Relaxed structures from a DFT study of these cases:
- N on O's site near the interface of amorphous HfO2 on amorphous InGaZn4O7
- N on O's site with added H near the interface of amorphous HfO2 on amorphous InGaZn4O7

They can include metastable forms and reference structures, such as a clean host or a free molecule. Learned potentials proposed many of the starting structures, and made any amorphous part.

A periodic cell (Ga11Hf40In11NO156Zn44, charge +5), relaxed in HSE06:
263
Lattice="11 0 0 0 11 0 0 0 26.5684" pbc="T T T"
O 4.37 8.541 0.173
In 2.316 2.563 0.501
O 10.913 7.056 0.603
O 2.78 6.453 0.72
O 9.655 9.472 0.786
Zn 0.142 10.823 0.798
O 1.33 4.244 1.149
Zn 7.289 7.1 1.115
O 6.774 9.02 1.079
Zn 5.687 1.694 1.241
Zn 2.728 8.397 1.336
O 6.157 5.496 1.36
In 8.054 10.603 1.469
O 4.969 10.909 1.537
O 1.714 9.954 1.632
Zn 4.419 6.046 1.867
O 10.292 1 2.075
Zn 10.149 8.067 2.094
Zn 3.196 0.015 2.266
O 2.445 1.904 2.54
O 5.347 3.059 2.531
Zn 1.695 5.448 2.516
O 8.729 3.786 2.601
Zn 5.396 9.173 2.561
Zn 6.793 4.272 2.745
O 8.585 7.014 2.779
O 4.122 7.733 2.831
O 7.52 1.019 2.889
Ga 9.051 2.044 2.965
Zn 0.75 1.395 3.329
O 3.412 5.221 3.451
In 3.784 3.042 3.84
O 0.346 6.114 3.761
In 9.224 5.326 3.88
O 10.193 9.044 3.908
O 6.67 9.568 3.979
Zn 8.174 8.375 4.14
O 3.992 10.655 4.059
Zn 5.984 0.425 4.235
Ga 3.542 6.899 4.428
O 10.081 1.818 4.526
O 2.099 8.277 4.534
O 7.216 4.907 4.624
Ga 0.348 7.783 4.701
Zn 10.235 10.824 4.933
Ga 2.665 9.987 5.047
O 1.29 0.314 5.099
O 5.174 2.043 5.136
O 2.334 3.252 5.407
Zn 1.072 4.871 5.4
Zn 6.533 3.345 5.569
O 10.13 4.695 5.727
O 4.862 7.397 5.697
Zn 6.049 9.01 5.819
O 7.652 7.761 5.942
O 2.562 5.992 5.999
Zn 6.467 6.125 6.064
Zn 9.67 2.788 6.221
Ga 1.639 1.755 6.305
O 10.562 7.592 6.3
O 9.118 10.607 6.44
O 6.201 10.838 6.514
O 5.371 4.508 6.812
O 3.078 9.485 6.775
Zn 4.855 1.173 6.904
O 7.832 2.45 6.858
Zn 3.303 7.597 6.924
Zn 9.049 8.783 6.916
Zn 3.463 4.533 6.992
Ga 7.76 0.576 7.219
O 0.282 2.47 7.228
In 9.684 6.054 7.332
O 2.936 1.147 7.515
O 7.715 5.496 7.798
Ga 2.606 10.413 8.261
O 1.398 7.536 8.401
In 6.568 3.839 8.46
O 5.367 2.095 8.601
O 9.124 7.864 8.661
Zn 0.665 3.552 8.803
O 2.671 4.081 8.797
O 3.352 6.878 8.805
O 10.67 5.199 8.895
O 0.89 10.335 8.87
O 7.923 0.336 9.025
O 6.152 8.35 9.138
N 2.074 6.927 9.159
Zn 3.474 2.325 9.258
In 7.317 6.739 9.425
O 3.815 10.082 9.571
O 5.664 5.308 9.979
Zn 4.452 8.305 10.029
In 10.264 9.027 9.959
Ga 0.73 0.676 10.135
O 10.809 2.3 10.05
In 6.944 9.888 10.244
Zn 8.853 1.568 10.285
Zn 5.968 1.769 10.441
O 7.481 3.246 10.397
In 3.563 5.142 10.501
Ga 10.377 5.937 10.524
O 2.396 1.34 10.633
O 10.224 10.882 10.802
O 4.396 2.98 11.029
O 8.522 6.112 10.98
O 0.178 7.496 10.979
O 8.465 8.999 11.382
O 6.869 0.516 11.485
O 3.756 7.162 11.547
Zn 5.941 4.121 11.57
In 3.575 10.765 11.574
Zn 8.616 4.257 11.743
O 5.259 9.39 11.738
O 10.607 4.605 11.784
Zn 1.868 7.971 11.869
Zn 10.885 2.668 12.015
O 1.794 9.882 11.988
O 2.41 4.683 12.197
Zn 2.813 2.628 12.281
O 9.127 1.828 12.381
Zn 9.092 10.709 12.357
Zn 8.3 7.454 12.558
Ga 4.958 7.945 12.821
O 1.088 1.774 13.214
Zn 0.69 5.502 13.169
Zn 6.251 0.035 13.273
O 5.269 4.291 13.338
O 4.32 0.621 13.351
O 6.496 7.143 13.428
Zn 0.979 10.799 13.528
O 8.285 4.269 13.644
O 1.433 7.275 13.608
Zn 3.492 4.964 13.85
O 10.142 10.037 13.844
O 9.515 6.764 13.907
Ga 8.387 2.445 13.993
O 6.672 1.859 14.075
Zn 6.615 5.242 14.211
O 3.096 2.984 14.279
Zn 10.718 8.203 14.295
O 7.223 9.744 14.362
O 4.355 8.496 14.485
O 0.051 4.37 14.697
Hf 4.96 2.421 14.873
O 2.029 10.061 15.037
Zn 3.953 10.472 14.964
Hf 1.209 2.778 15.088
O 9.396 1.592 15.256
Hf 9.368 5.367 15.41
Hf 2.472 7.835 15.355
O 3.111 5.929 15.465
Hf 8.856 10.462 15.491
Hf 6.669 8.04 15.562
O 7.389 6.091 15.746
O 0.603 7.776 16.048
O 4.758 0.869 16.148
O 5.192 3.954 16.11
O 8.242 3.875 16.242
O 8.516 8.486 16.214
O 0.824 1.351 16.327
O 10.425 10.001 16.604
O 7.623 0.534 16.683
O 2.101 3.555 16.722
O 5.852 9.231 16.939
O 5.346 6.644 17.005
O 2.974 8.866 17.068
Hf 1.415 10.452 17.061
O 9.838 6.096 17.216
Hf 8.845 2.197 17.286
Hf 3.515 4.912 17.279
Hf 6.7 4.826 17.48
Hf 10.226 8.094 17.543
Hf 5.91 0.202 17.769
O 10.327 3.552 17.997
Hf 4.522 8.041 18.167
O 2.235 0.744 18.291
Hf 1.065 2.347 18.325
O 10.141 1.009 18.355
O 7.331 2.969 18.384
O 3.04 6.457 18.526
O 4.997 4.411 18.588
O 0.6 9.317 18.603
O 7.731 5.971 18.834
O 8.874 8.725 19.016
O 4.794 9.958 18.981
O 2.439 3.908 19.098
O 7.463 0.367 19.166
Hf 9.67 5.176 19.2
O 5.146 1.571 19.252
O 0.269 6.867 19.366
Hf 9.303 10.726 19.676
O 5.619 7.504 19.865
Hf 4.199 3.265 20.098
Hf 1.829 5.652 20.183
O 0.693 1.908 20.329
Hf 7.694 7.659 20.288
Hf 7.249 2.093 20.433
O 8.74 3.706 20.408
O 0.133 4.533 20.477
Hf 1.063 8.774 20.455
Hf 4.372 0.026 20.59
O 2.445 10.271 20.66
O 9.034 1.246 20.978
O 8.999 6.38 21.031
O 10.869 10.333 21.036
O 5.91 3.533 21.12
O 2.595 7.504 21.059
O 3.348 1.715 21.166
O 3.395 4.811 21.349
Hf 10.252 2.871 21.423
O 8.351 9.572 21.382
O 6.16 0.568 21.498
Hf 4.699 7.428 21.726
Hf 1.554 0.758 21.77
O 4.771 9.467 21.89
O 10.942 7.931 22.088
O 6.748 7.959 22.189
O 1.214 5.746 22.429
O 1.31 2.922 22.648
O 5.676 5.938 22.727
Hf 9.989 6.063 22.747
Hf 6.654 10.011 22.667
O 7.592 2.486 22.794
Hf 9.963 9.854 22.879
Hf 6.364 4.083 23.036
O 1.435 9.637 22.993
O 10.849 0.933 23.073
O 10.108 3.976 23.126
Hf 2.589 4.319 23.19
Hf 1.638 7.598 23.355
O 3.682 7.519 23.485
O 2.617 0.776 23.59
O 4.478 3.412 23.552
O 8.109 5.415 23.637
O 8.956 8.008 23.724
O 8.279 10.753 23.727
Hf 7.018 7.096 24.151
O 5.707 0.569 24.292
Hf 0.248 2.454 24.482
Hf 7.656 1.476 24.576
Hf 4.063 1.703 24.606
O 0.014 6.753 24.555
O 6.136 8.939 24.566
O 2.423 5.709 24.764
O 10.704 9.754 24.873
Hf 1.785 10.387 24.871
O 2.229 3.073 24.997
Zn 8.892 4.101 24.954
O 6.886 3.443 25.096
O 9.388 2.084 25.218
O 5.534 6.106 25.34
O 2.089 8.418 25.268
Hf 3.832 7.122 25.472
O 10.752 4.204 25.592
Hf 9.842 8.087 25.653
O 3.607 10.967 25.756
O 1.002 1.036 26.028
O 8.129 7.095 25.959
Hf 5.467 10.133 26.124
Hf 0.948 5.614 26.209
Zn 5.711 4.365 26.313
O 7.021 0.65 26.524
O 4.414 2.644 26.475

A periodic cell (Ga11Hf40In11NO156Zn44, charge +5), relaxed in HSE06:
263
Lattice="11 0 0 0 11 0 0 0 26.5684" pbc="T T T"
O 4.341 8.56 0.125
In 2.26 2.553 0.475
O 2.815 6.428 0.587
O 10.92 7.068 0.571
O 9.655 9.486 0.841
Zn 0.13 10.869 0.914
O 6.728 8.989 1.008
Zn 7.235 7.066 1.08
Zn 5.624 1.69 1.174
O 1.349 4.274 1.174
Zn 2.641 8.343 1.202
O 6.091 5.475 1.348
In 7.986 10.55 1.454
O 4.965 10.895 1.536
O 1.688 9.893 1.595
Zn 4.316 5.976 1.799
O 10.509 1.203 2.148
Zn 10.12 7.975 2.116
Zn 3.162 10.945 2.239
O 2.525 1.832 2.408
O 5.374 3.02 2.508
Zn 5.34 9.118 2.469
O 8.713 3.76 2.633
Zn 6.789 4.258 2.711
Zn 1.5 5.306 2.702
O 8.466 7.016 2.746
O 4.046 7.708 2.743
O 7.606 0.936 2.92
Ga 9.097 2.021 2.992
O 3.322 5.201 3.445
Zn 0.857 1.63 3.488
O 0.121 6.298 3.555
In 3.754 2.995 3.739
In 9.157 5.348 3.873
O 10.093 9.048 3.939
O 6.554 9.529 3.929
Zn 8.083 8.376 4.105
O 3.9 10.623 4.074
Zn 5.935 0.402 4.194
Ga 3.541 6.881 4.318
O 9.993 1.777 4.635
O 7.155 4.906 4.61
Ga 0.25 7.77 4.703
O 2.064 8.151 4.683
O 1.949 2.897 4.873
Zn 10.14 10.801 4.95
O 5.115 2.061 5.088
Ga 2.602 9.939 5.083
O 1.173 0.171 5.181
Zn 6.481 3.343 5.541
O 10.057 4.718 5.707
O 4.719 7.332 5.676
Zn 1.022 4.463 5.797
Zn 5.889 8.984 5.755
O 7.515 7.778 5.915
Zn 6.437 6.125 6.064
Zn 9.607 2.818 6.239
O 2.438 5.708 6.157
Ga 1.568 1.663 6.258
O 10.496 7.59 6.315
O 6.12 10.832 6.423
O 9.076 10.584 6.544
Zn 4.778 1.183 6.837
Zn 2.997 7.53 6.765
O 3.047 9.456 6.816
O 7.79 2.42 6.866
O 5.431 4.544 6.853
Zn 8.931 8.725 6.888
O 0.432 2.82 7.096
Ga 7.656 0.534 7.204
Zn 3.613 4.702 7.299
In 9.732 6.019 7.384
O 2.872 1.164 7.466
O 7.767 5.458 7.841
Ga 2.598 10.456 8.265
In 6.666 3.758 8.435
O 1.378 7.487 8.36
O 5.355 2.102 8.474
O 9.094 7.819 8.645
O 3.359 6.936 8.764
Zn 0.778 3.486 8.939
O 10.777 5.165 8.918
O 7.668 0.324 9.047
O 2.805 4.09 8.983
O 0.922 10.306 8.979
N 2.094 6.962 9.148
O 6.142 8.226 9.228
Zn 3.639 2.334 9.388
In 7.332 6.628 9.5
O 3.86 10.25 9.56
In 10.287 9.013 9.842
Zn 4.407 8.47 9.982
Zn 6.323 1.436 10.145
O 10.896 2.184 10.078
O 5.678 5.127 10.07
O 7.527 3.107 10.311
In 7.011 9.733 10.32
Ga 0.825 0.511 10.418
Zn 8.966 1.494 10.468
In 3.656 5.393 10.531
Ga 10.486 5.948 10.53
O 2.386 1.494 10.668
O 10.142 10.82 10.844
O 0.233 7.559 10.937
O 8.612 5.953 10.97
O 4.764 2.123 11.171
O 8.516 8.71 11.305
Zn 5.917 3.693 11.543
O 3.745 7.358 11.528
In 3.75 0.049 11.568
O 7.369 0.335 11.633
O 5.314 9.53 11.733
Zn 8.704 4.15 11.764
O 10.829 4.726 11.836
Zn 1.836 8.211 11.858
O 1.814 10.165 11.85
Zn 0.06 2.805 11.972
O 2.684 4.601 12.113
O 9.217 2.288 12.35
Zn 2.857 2.646 12.297
Zn 8.992 10.341 12.369
Zn 8.346 7.236 12.558
Ga 5.003 8.059 12.8
O 1.111 1.818 13.237
Zn 6.345 0.12 13.296
O 5.299 4.189 13.29
Zn 0.464 5.759 13.334
O 6.509 7.162 13.38
O 4.414 0.595 13.503
O 1.466 7.436 13.577
Zn 1.012 10.873 13.553
O 8.306 4.402 13.7
Zn 3.542 4.946 13.84
O 10.174 10.093 13.839
O 9.655 6.782 13.916
Ga 8.46 2.557 14.028
O 6.759 1.913 14.102
Zn 6.575 5.25 14.167
O 3.117 2.983 14.301
Zn 10.729 8.313 14.421
O 7.302 9.758 14.352
O 4.425 8.512 14.497
O 0.04 4.418 14.761
Hf 4.997 2.415 14.868
O 2.045 10.065 15.014
Hf 1.216 2.821 15.097
Zn 3.998 10.46 15.056
O 9.429 1.634 15.277
Hf 2.507 7.852 15.343
O 3.124 5.94 15.414
Hf 9.342 5.387 15.459
Hf 6.707 8.081 15.541
Hf 8.896 10.508 15.51
O 7.371 6.128 15.722
O 5.199 3.985 16.087
O 0.656 7.715 16.078
O 4.791 0.904 16.206
O 8.573 8.496 16.188
O 0.867 1.37 16.321
O 8.23 3.895 16.268
O 10.496 9.981 16.556
O 7.644 0.539 16.694
O 2.097 3.599 16.73
O 5.893 9.229 16.948
O 5.319 6.628 17.015
O 3.022 8.927 17.032
Hf 1.459 10.484 17.066
Hf 8.838 2.216 17.314
Hf 3.524 4.946 17.26
O 9.815 6.117 17.262
Hf 6.678 4.845 17.48
Hf 10.273 8.1 17.569
Hf 5.924 0.218 17.792
O 10.317 3.557 18.013
Hf 4.53 8.05 18.164
O 2.255 0.781 18.308
O 10.146 0.995 18.328
Hf 1.071 2.375 18.328
O 7.321 2.991 18.4
O 3.027 6.491 18.495
O 4.981 4.415 18.579
O 0.647 9.341 18.593
O 7.703 5.992 18.838
O 8.893 8.751 19.003
O 4.791 9.975 18.976
O 2.429 3.93 19.103
O 7.469 0.399 19.175
Hf 9.639 5.189 19.219
O 5.147 1.588 19.265
O 0.268 6.909 19.362
Hf 9.304 10.751 19.684
O 5.618 7.525 19.852
Hf 4.187 3.28 20.098
Hf 1.818 5.675 20.171
O 0.683 1.924 20.321
Hf 7.694 7.686 20.275
O 8.727 3.731 20.425
Hf 7.236 2.115 20.454
O 0.123 4.555 20.467
Hf 1.064 8.792 20.458
Hf 4.36 0.045 20.587
O 2.44 10.291 20.672
O 9.034 1.275 20.974
O 8.997 6.406 21.017
O 2.597 7.524 21.029
O 10.864 10.351 21.032
O 5.895 3.563 21.117
O 3.34 1.734 21.177
O 3.388 4.84 21.337
Hf 10.252 2.891 21.427
O 8.345 9.592 21.369
O 6.15 0.583 21.497
Hf 4.692 7.442 21.711
Hf 1.54 0.775 21.775
O 4.771 9.48 21.87
O 10.932 7.95 22.082
O 6.75 7.969 22.168
O 1.197 5.769 22.397
O 1.29 2.934 22.636
O 5.66 5.96 22.722
Hf 9.982 6.083 22.744
Hf 6.647 10.02 22.654
O 7.567 2.498 22.778
Hf 9.957 9.867 22.882
Hf 6.35 4.106 23.037
O 1.402 9.659 23.004
O 10.821 0.958 23.059
O 10.103 3.999 23.129
Hf 2.571 4.336 23.167
Hf 1.619 7.611 23.357
O 4.459 3.434 23.54
O 3.661 7.571 23.452
O 2.578 0.794 23.601
O 8.099 5.425 23.621
O 8.949 8.023 23.718
O 8.263 10.767 23.719
Hf 7.027 7.112 24.137
O 5.683 0.58 24.28
Hf 0.23 2.465 24.481
O -0.001 6.762 24.545
O 6.112 8.943 24.539
Hf 7.638 1.491 24.566
Hf 4.042 1.723 24.59
O 2.408 5.745 24.697
O 10.674 9.77 24.874
Hf 1.75 10.402 24.891
O 2.209 3.102 24.99
Zn 8.892 4.123 24.956
O 6.877 3.456 25.08
O 9.364 2.109 25.207
O 5.552 6.109 25.322
O 2.065 8.427 25.269
Hf 3.856 7.132 25.418
O 10.758 4.21 25.604
Hf 9.841 8.103 25.665
O 3.582 0.001 25.761
O 8.129 7.1 25.948
O 0.956 1.042 26.019
Hf 5.439 10.145 26.091
Hf 0.973 5.626 26.206
Zn 5.679 4.356 26.292
O 4.398 2.671 26.44
O 6.997 0.652 26.511

A periodic cell (Ga11Hf40In11NO156Zn44, charge +4, net moment 1 μB), relaxed in HSE06:
263
Lattice="11 0 0 0 11 0 0 0 26.5684" pbc="T T T"
O 4.314 8.542 0.152
In 2.238 2.525 0.488
O 2.795 6.406 0.613
O 10.899 7.053 0.56
O 9.635 9.477 0.848
Zn 0.121 10.846 0.938
O 6.696 8.958 1.018
Zn 7.236 7.05 1.096
Zn 5.618 1.671 1.177
O 1.316 4.247 1.165
Zn 2.656 8.305 1.305
O 6.091 5.462 1.353
In 7.948 10.509 1.492
O 1.698 9.882 1.584
O 4.963 10.875 1.557
Zn 4.324 5.965 1.848
O 10.564 1.23 2.137
Zn 10.127 7.958 2.118
Zn 3.162 10.926 2.278
O 2.549 1.819 2.418
O 5.401 3.013 2.498
Zn 5.31 9.077 2.513
O 8.749 3.762 2.617
Zn 6.822 4.245 2.708
Zn 1.508 5.302 2.677
O 8.471 7.006 2.746
O 4.017 7.662 2.806
O 7.634 0.953 2.906
Ga 9.135 2.021 2.974
O 3.315 5.153 3.426
Zn 0.884 1.625 3.517
O 0.13 6.316 3.516
In 3.78 2.997 3.738
In 9.194 5.34 3.874
O 10.096 9.065 3.922
O 6.608 9.552 3.881
Zn 8.123 8.373 4.114
O 3.919 10.581 4.106
Zn 5.965 0.41 4.189
Ga 3.444 6.815 4.422
O 10.015 1.769 4.626
O 7.202 4.894 4.601
O 2.035 8.183 4.595
Ga 0.256 7.781 4.69
O 1.986 2.886 4.885
Zn 10.162 10.798 4.967
O 5.146 2.052 5.072
Ga 2.604 9.894 5.107
O 1.197 0.165 5.196
Zn 6.509 3.339 5.542
O 4.786 7.357 5.617
O 10.133 4.714 5.696
Zn 5.929 9.002 5.709
Zn 1.116 4.48 5.794
O 7.528 7.793 5.909
O 2.527 5.804 6.033
Zn 6.464 6.128 6.045
Zn 9.651 2.821 6.231
Ga 1.607 1.655 6.274
O 10.439 7.572 6.261
O 6.15 10.836 6.407
O 9.096 10.578 6.556
Zn 4.802 1.185 6.827
O 5.471 4.54 6.819
O 2.995 9.386 6.849
O 7.83 2.419 6.855
Zn 8.93 8.721 6.915
Zn 3.327 7.511 6.965
O 0.466 2.82 7.091
Ga 7.679 0.538 7.214
Zn 3.692 4.909 7.386
In 9.761 6.006 7.377
O 2.906 1.114 7.465
O 7.793 5.471 7.827
O 1.222 7.457 8.329
Ga 2.593 10.427 8.288
In 6.689 3.77 8.425
O 5.391 2.1 8.457
O 3.845 6.71 8.626
O 9.141 7.807 8.659
Zn 0.818 3.492 8.93
O 2.787 4.043 8.914
O 10.754 5.14 8.935
O 0.91 10.326 8.991
O 7.693 0.324 9.055
N 1.791 7.233 9.308
O 6.229 8.274 9.265
Zn 3.67 2.346 9.359
In 7.324 6.617 9.494
O 3.874 10.162 9.559
Zn 4.355 8.305 9.695
In 10.241 9.058 9.878
Zn 6.37 1.47 10.142
O 10.931 2.209 10.089
O 5.731 5.095 10.087
O 7.594 3.108 10.274
In 3.628 5.497 10.346
Ga 0.845 0.531 10.426
Zn 8.997 1.532 10.444
In 6.988 9.771 10.382
Ga 10.468 5.945 10.534
O 2.427 1.484 10.647
O 0.231 7.567 10.92
O 10.158 10.866 10.866
O 8.608 5.971 10.988
O 4.799 2.108 11.149
O 8.54 8.763 11.342
In 3.766 0.025 11.536
Zn 5.835 3.736 11.533
O 3.765 7.433 11.489
O 7.408 0.393 11.649
Zn 8.663 4.151 11.75
Zn 1.883 8.23 11.816
O 10.858 4.759 11.856
O 5.382 9.642 11.852
O 1.813 10.186 11.85
Zn 0.065 2.841 11.975
O 2.817 4.614 11.994
Zn 2.885 2.664 12.257
O 9.229 2.317 12.362
Zn 9.002 10.418 12.389
Zn 8.344 7.267 12.552
Ga 4.996 8.093 12.757
O 1.117 1.844 13.23
Zn 6.312 0.125 13.269
O 5.318 4.168 13.331
Zn 0.43 5.808 13.354
O 6.503 7.192 13.363
O 4.368 0.663 13.496
Zn 1.028 10.901 13.543
O 1.46 7.471 13.552
O 8.3 4.42 13.705
Zn 3.541 4.981 13.768
O 9.641 6.814 13.928
O 10.183 10.133 13.853
Ga 8.443 2.57 14.022
O 6.755 1.902 14.13
Zn 6.571 5.288 14.153
O 3.097 3.042 14.282
Zn 10.731 8.348 14.412
O 7.31 9.79 14.362
O 4.422 8.531 14.479
Hf 4.979 2.43 14.847
O 0.026 4.445 14.776
O 2.043 10.077 15.011
Zn 3.99 10.482 15.019
Hf 1.21 2.846 15.089
O 9.414 1.663 15.289
Hf 2.511 7.86 15.316
O 3.122 5.946 15.38
Hf 9.32 5.406 15.46
Hf 6.721 8.125 15.506
Hf 8.904 10.537 15.518
O 7.345 6.162 15.722
O 5.178 3.971 16.111
O 0.654 7.723 16.063
O 4.782 0.901 16.2
O 8.581 8.517 16.183
O 0.871 1.382 16.314
O 8.208 3.924 16.287
O 10.501 9.996 16.566
O 7.639 0.54 16.712
O 2.082 3.613 16.735
O 5.265 6.574 17.047
O 3.015 8.913 17.022
O 5.889 9.204 16.952
Hf 1.465 10.487 17.057
Hf 3.521 4.957 17.25
Hf 8.819 2.234 17.316
O 9.803 6.127 17.266
Hf 6.646 4.848 17.484
Hf 10.277 8.106 17.562
Hf 5.904 0.212 17.785
O 10.301 3.563 18.021
Hf 4.51 8.035 18.163
O 2.243 0.783 18.312
O 10.118 1.001 18.328
Hf 1.058 2.377 18.322
O 7.295 2.982 18.406
O 3.002 6.485 18.511
O 4.955 4.405 18.595
O 0.661 9.33 18.586
O 7.684 5.993 18.842
O 8.893 8.745 19.006
O 4.767 9.969 18.967
O 2.402 3.917 19.119
O 7.439 0.379 19.188
Hf 9.618 5.195 19.222
O 5.127 1.577 19.268
O 0.252 6.905 19.37
Hf 9.28 10.75 19.681
O 5.601 7.525 19.858
Hf 4.164 3.269 20.101
Hf 1.801 5.663 20.179
O 0.665 1.917 20.322
Hf 7.678 7.689 20.28
O 8.706 3.725 20.426
Hf 7.212 2.106 20.454
O 0.098 4.555 20.476
Hf 1.045 8.782 20.457
Hf 4.342 0.033 20.585
O 2.421 10.281 20.673
O 9.011 1.269 20.975
O 8.974 6.404 21.023
O 2.575 7.515 21.046
O 10.843 10.339 21.028
O 5.872 3.546 21.127
O 3.322 1.719 21.183
O 3.371 4.831 21.346
Hf 10.232 2.884 21.425
O 8.322 9.584 21.37
O 6.127 0.572 21.503
Hf 4.676 7.429 21.718
Hf 1.521 0.764 21.777
O 4.747 9.47 21.875
O 10.913 7.938 22.083
O 6.728 7.964 22.177
O 1.181 5.755 22.405
O 1.273 2.922 22.641
O 5.651 5.944 22.717
Hf 9.964 6.072 22.749
Hf 6.622 10.014 22.665
O 7.546 2.483 22.79
Hf 9.94 9.852 22.882
Hf 6.331 4.089 23.047
O 1.383 9.649 23.005
O 10.8 0.946 23.056
O 10.08 3.988 23.125
Hf 2.554 4.322 23.178
Hf 1.608 7.599 23.354
O 4.44 3.42 23.549
O 3.651 7.541 23.462
O 2.555 0.78 23.609
O 8.081 5.413 23.63
O 8.928 8.012 23.719
O 8.246 10.755 23.721
Hf 7.002 7.099 24.144
O 5.666 0.566 24.28
Hf 0.216 2.444 24.486
O 10.981 6.752 24.542
Hf 7.618 1.472 24.581
Hf 4.024 1.705 24.599
O 6.092 8.932 24.55
O 2.389 5.725 24.71
O 10.657 9.755 24.873
Hf 1.736 10.383 24.9
O 2.192 3.083 24.997
Zn 8.874 4.106 24.954
O 6.859 3.44 25.092
O 9.349 2.094 25.21
O 5.524 6.095 25.322
O 2.051 8.409 25.259
Hf 3.824 7.119 25.445
O 10.74 4.196 25.593
Hf 9.822 8.092 25.667
O 3.568 10.982 25.765
O 0.939 1.023 26.018
O 8.109 7.089 25.95
Hf 5.419 10.12 26.114
Hf 0.953 5.607 26.21
Zn 5.661 4.345 26.308
O 4.38 2.65 26.445
O 6.983 0.62 26.518
